First-principles data

r2SCAN+rVV10 run on InSe in P3m1 finished: layer exfoliation energy = 15.8 meV/Å², exfoliation energy without dispersion correction = 4.1 meV/Å²